{"compound": "ferrite (elemental iron)", "system": "Fmmm input geometry", "method": "DFT (PBE)", "net magnetic moment μ [μB per atom]": 2.20, "observed": "saturation moment per atom = 2.218 μB"}
{"compound": "rhombohedral AgCrSSe", "space_group": "R3m, no. 160", "system": "under uniaxial strain of +1.5% in the [0001] direction, other dimensions fixed", "method": "DFT (PBEsol)", "net magnetic moment μ [μB per atom]": 0.75}